Computed values

DFT-r2SCAN run on CrMoSi4 (space group Cmmm) finished: formation enthalpy = -0.33 eV/atom
r2SCAN+rVV10 run on LiLuPtSn (space group F-43m) finished: formation enthalpy = -0.99 eV/atom
r2SCAN+U run on Mn2F5 (space group P-1) finished: formation enthalpy = -2.86 eV/atom
r2SCAN+rVV10 run on Zr2Sc7S11 (space group C2/m) finished: formation enthalpy = -2.16 eV/atom
DFT-r2SCAN run on Zn3Ta4 (space group Pnma), non-spin-polarized finished: formation enthalpy = -0.09 eV/atom
DFT-r2SCAN run on AuPtAgO2 (space group P3m1) finished: formation enthalpy = -0.20 eV/atom
DFT-r2SCAN run on GaMo3C2 (space group Pmc21) finished: formation enthalpy = -0.05 eV/atom
DFT-r2SCAN run on HfBa3O5 (space group P4/nmm) finished: formation enthalpy = -3.26 eV/atom
r2SCAN+rVV10 run on TaSc2FeS6 (space group P3m1) finished: formation enthalpy = -1.52 eV/atom
B3LYP run on WIr2O6 (space group Pbcn) finished: formation enthalpy = -1.40 eV/atom
r2SCAN+rVV10 run on CuAgPO4 (space group C2/m) finished: formation enthalpy = -1.51 eV/atom
DFT-r2SCAN run on ScIn2N3 (space group P3m1) finished: formation enthalpy = -0.72 eV/atom
r2SCAN+rVV10 run on MnSi2Bi (space group P-1) finished: formation enthalpy = -0.09 eV/atom
r2SCAN+U run on α-sodium manganese dioxide (space group C2/m) finished: formation enthalpy = -2.05 eV/atom
DFT-r2SCAN run on Ni7Co3 (space group C2/m) finished: formation enthalpy = 0.00 eV/atom
DFT-r2SCAN run on SnGeC (space group C2/m) finished: formation enthalpy = 0.07 eV/atom
r2SCAN+rVV10 run on AlMn2Zn2BiTe4 (space group R3m) finished: formation enthalpy = -0.41 eV/atom
DFT-r2SCAN run on NiCuS4 (space group P21/c) finished: formation enthalpy = -0.30 eV/atom
DFT-r2SCAN run on AuNi2 (space group P-3) finished: formation enthalpy = 0.09 eV/atom
r2SCAN+rVV10 run on WPtSe3 (space group P21) finished: formation enthalpy = -0.32 eV/atom
DFT-HSE06 run on potassium dimolybdate (space group C2/c) finished: formation enthalpy = -2.06 eV/atom
r2SCAN+rVV10 run on PtRh2Se5 (space group C2/m) finished: formation enthalpy = -0.44 eV/atom
DFT-r2SCAN run on NiYSi (space group P-6m2) finished: formation enthalpy = -0.82 eV/atom
r2SCAN+U+rVV10 run on CrNbO5 (space group P-1) finished: formation enthalpy = -2.27 eV/atom
DFT-r2SCAN run on Zr2B2N (space group R-3m) finished: formation enthalpy = -1.37 eV/atom
DFT-r2SCAN run on Mn4ZnGa3 (space group C2) finished: formation enthalpy = -0.05 eV/atom
DFT-r2SCAN run on NaPdZn (space group Pnma) finished: formation enthalpy = -0.25 eV/atom
DFT-r2SCAN run on RhFe4 (space group I4/m) finished: formation enthalpy = -0.12 eV/atom
r2SCAN+U run on RuFeNi3ZnO8 (space group R3m) finished: formation enthalpy = -1.39 eV/atom
DFT-r2SCAN run on CuIrO2 (space group P-1) finished: formation enthalpy = -0.66 eV/atom
r2SCAN+rVV10 run on Mn3SiSe5 (space group P21/c) finished: formation enthalpy = -0.73 eV/atom
r2SCAN+U run on MoSbO4 (space group Cc) finished: formation enthalpy = -1.78 eV/atom